DFT results

Compound  Space group  Case  Method  Remark  Result
amorphous TiSi with one added W atom  -  relaxed from the largest voids, mean over sites  r2SCAN  a learned potential made the glass  Bader charge of W at rest -0.34 e; atoms-in-molecules (AIM) volume of W at its stable site 18.5 Å^3; local magnetic moment of W in the relaxed position 0.0 μB; equilibrium distance between W and the closest atom 2.43 Å
the reaction Mo(acac)* → Mo* + acac* on Mo(321)  -  acac: acetylacetonate  RPBE//rev-vdW-DF2  this method puts whole depositions too far uphill  energy of reaction with all species adsorbed separately -0.22 eV
zinc blende InAs  -  arsenic vacancies, charge +3, no free-carrier scattering, 1e20 defects/cm³, 300 K, relaxation-time approximation  PBEsol (partly with r²SCAN force constants) + T-matrix and Boltzmann transport  the same calculation in r2SCAN missed its lab check on dopants that give free carriers; the defect's scattering is probably a little low; the host's gap nearly or wholly closes in this functional; a lower structure may have been missed; this charge state may not be the stable one  phonon frequency at 50% thermal conductivity accumulation 0.70 THz; phonon mean free path (MFP) at which cumulative κ reaches 50% of the total 260 nm
In-Zn-O in the amorphous phase (In:Zn at. ratio 1:1)  -  O atom (bonded to 3 In and 1 Zn; 3.48 Å from the defect) at interstitial H (charge +1; as a hydroxyl; nearest metals Zn at 2.2 Å, Zn at 2.4 Å, Zn at 2.5 Å, In at 2.6 Å and In at 2.7 Å)  r2SCAN  not checked against measurements; a learned potential made the glass; includes a lasting rearrangement of the glass; without the cell's charged background, about 0.2 eV higher per unit of positive charge; with the core hole its sign may differ  O 1s binding energy shift in the initial-state approximation, relative to the O mean in the pristine film -0.19 eV; defect-induced initial-state shift in the O 1s binding energy of the same atom 0.08 eV
iPrOH adsorbed on amorphous Si3N4 with 4.3 NH2 and 4.3 NH per nm²  -  coverage 0.86 per nm², intact  r²SCAN+rVV10  not checked against measurements; one small patch, and a learned potential made the glass; the surface is metastable, as it has a lower form  binding energy to the surface (negative if bound) -0.87 eV
4H-SiC  #186  Ti interstitial (Ti<sub>i</sub>), net spin 1 μB at charge +3 and 2 μB at charge +2  r2SCAN  such values missed their lab check  Franck–Condon energy E<sub>FC</sub> in final charge state +3, from the ground-state geometry of initial charge state +2 0.33 eV; Huang–Rhys factor S for relaxation in charge state +3 from the geometry of charge state +2 5.9; 1D effective phonon energy ħΩ, charge +3, +3/+2 CCD 47 meV; Franck–Condon energy E<sub>FC</sub> in final charge state +2, from the ground-state geometry of initial charge state +3 0.39 eV; Huang–Rhys factor S for relaxation in charge state +2 from the geometry of charge state +3 6.4; 1D effective phonon energy ħΩ, charge +2, +3/+2 CCD 52 meV
reaction CO* → C* + O* on Rh(111) precovered with 4.0 CHC per nm²  -  1.01 nm² cell  r²SCAN+rVV10//rev-vdW-DF2  the same calculation in rev-vdW-DF2 missed its lab check on clean surfaces' barriers; the surface itself rearranges; the barrier may be too high, as the path starts above the reactants' lowest state; the layer rearranges into a higher form than its reference, and a lower one may exist; the slab's lower magnetic state isn't used  E<sub>a</sub> from the adsorbed reactant 3.68 eV
amorphous InGaZnO4 with 6.9 OH per nm²  -  butanethiol adsorbed, 1.16 nm² cell  r²SCAN+rVV10  not checked against measurements; one patch of a glass that a learned potential made; the slab has a lower form  molecular adsorption energy (negative if bound) -1.01 eV
WAlB MAB phase  -  r2SCAN structure, axes c < a < b  LAK  -  ballistic conductance per unit area across the (001) plane 0.309 ×10¹⁵ S/m²; ballistic conductance per unit area across the (100) plane 0.432 ×10¹⁵ S/m²; ballistic conductance per unit area across the (010) plane 0.192 ×10¹⁵ S/m²; ballistic conductance per unit area across the (110) plane 0.423 ×10¹⁵ S/m²; ballistic conductance per unit area across the (101) plane 0.373 ×10¹⁵ S/m²; ballistic conductance per unit area across the (011) plane 0.304 ×10¹⁵ S/m²
pristine Si(001)(2×1)  -  band of the antisymmetric Si-H stretch of SiH3 bonded to Ge (2 modes per cell) at the reacting site after the step SiH4(g) → SiH3* + H* (at neighbouring atoms of two dimers in one row (bare Si and bare Ge)), 2.4 nm² cell  rev-vdW-DF2  not checked against measurements; the product may have lower forms  I<sub>IR</sub> per cell (E ⊥ surface) 10 km/mol
gas-phase reaction Al(N(CH3)2)2(MeCp) → Al(N(CH3)2)(MeCp) + N(CH3)2  -  -  ωB97M-V//PBE0-D3(BJ)  not checked against measurements  reaction enthalpy at 298 K 364.1 kJ mol⁻¹
gas-phase dissociative electron attachment e⁻ + GeHMe → GeH + CH3⁻  -  -  B2GP-PLYP-D3(BJ)//ωB97X-D3(BJ)  not checked against measurements  thermochemical onset at 0 K 2.69 eV